DFT (PBEsol) gives the point defect V$_{Al}^{0}$ (site 4 of 6) in Re$_{4}$Al$_{11}$ (space group No. 2) (30-atom cell, Re-rich) an energy of formation of 2.13 eV. DFT (r2SCAN) predicts that the point defect V$_{Rh}^{0}$ in FeRh$_{2}$Pt (space group No. 123) (32-atom cell, from the pure elements) has an energy of formation of 1.93 eV. MACE-MPA-0 (machine-learned potential) predicts that the point defect V$_{Ni}^{0}$ (site 1 of 5) in ordered Ni$_{2}$Ge$_{0.75}$Si$_{0.25}$ (space group No. 44) (36-atom cell, from the pure elements) has an energy of formation of 0.03 eV. AM05 predicts that the point defect V$_{Pt}^{0}$ (next to 5 Al and 3 Ni) in Pt$_{2}$NiAl$_{3}$ (space group No. 160) (24-atom cell, from the pure elements) (remark: doubtful: it includes the strain energy of another functional's geometry) has an energy of formation of 2.67 eV. r2SCAN+rVV10 predicts that a neutral Pd interstitial in PdZrMoSe6 (space group Cm) (27-atom cell, from the pure elements) has an energy of formation of -0.10 eV. DFT (r2SCAN) predicts that the point defect Al$_{In}^{0}$ in LaInAl (space group No. 187) (36-atom cell, from the pure elements) (remark: doubtful: it includes the strain energy of another functional's geometry) has an energy of formation of 0.14 eV. r2SCAN+SOC gives the point defect Ru$_{Ti}^{0}$ (site 1 of 4) in Ti$_{4}$RuNi$_{3}$Si$_{4}$ (space group No. 6) (24-atom cell, from the pure elements) an energy of formation of 0.87 eV. DFT (PBEsol) predicts that the point defect Cs$_{i}^{0}$ in CsCaMnCl$_{6}$ (space group No. 5) (27-atom cell, from the pure elements) has an energy of formation of -2.71 eV. MS0 gives a neutral Zr vacancy in a sheet of Zr3TiS8 (36-atom cell, from the pure elements) (remark: doubtful: it includes the strain energy of another functional's geometry) an energy of formation of 6.61 eV. DFT (LDA) gives a neutral Pt vacancy (site 3 of 5) in TiPt12In3 (space group P4/mmm) (32-atom cell, from the pure elements) (remark: doubtful: it includes the strain energy of another functional's geometry) an energy of formation of 1.77 eV. OFR2 predicts that the point defect Pb$_{Te}^{0}$ (next to 3 K, 1 Pb and 2 Zr) in K$_{2}$PbZrTe$_{4}$ (space group No. 10) (32-atom cell, from the pure elements) (remark: doubtful: it includes the strain energy of another functional's geometry) has an energy of formation of 2.71 eV. DFT (r2SCAN) predicts that a neutral Sn vacancy in Pb2Sn2S3Te (space group P-1) (32-atom cell, from the pure elements) has an energy of formation of 0.57 eV.